{"compound": "MgCu2-type SrAl2", "system": "neutral Sr antisite on the Al site (Sr_Al), 48-atom cell", "method": "DFT (r2SCAN)", "remark": "doubtful: the average over energy may be far from the value at the Fermi level itself, and can even change the other way", "mean density of states in a window of roughly ±0.4 eV centred on E_F [states/eV per atom]": 0.492}
{"compound": "Ta2W2CN3", "space_group": "Cmm2", "system": "Nb substituting for W, 1 in 8", "method": "DFT (r2SCAN)", "remark": "doubtful", "mean density of states in a window of roughly ±0.4 eV centred on E_F [states/eV per atom]": 0.184}